Calculated properties

PET-MAD-S 1.6 (machine-learned potential) run on TaWC [P3m1, no. 156] finished: formation energy per atom = -0.4 eV atom⁻¹
DFT-PBEsol run on BaAu2 [P6/mmm] finished: ab-plane electron-phonon resistivity at 300 K = 15.81 uOhm cm, phonon-limited resistivity along the c axis at 300 K = 32.10 uOhm cm, electron-phonon interaction constant lambda = 0.308, electronic MFP λe (T = 300 K) = 12.49 nm